According to GGA-PBEsol, Zr2InN MAX phase (ε = +1% along [0001], all other strain components zero) has a density of states within about 0.2 eV of the Fermi level of 0.410 states/eV per atom, an energy relative to the unstrained cell of 1.244 meV/atom and a uniaxial stress, positive in tension of 2.296 GPa.
At the HSE level, Ca5Se2I6 (C2/m) shows a calculated band gap of 3.71 eV.
At the r²SCAN level, HfGeO4 (Cmmm) shows a calculated band gap of 2.26 eV.
According to GGA-PBEsol, GaAl4PSb4 (R3m) has a volume of 27.3 Å³/atom.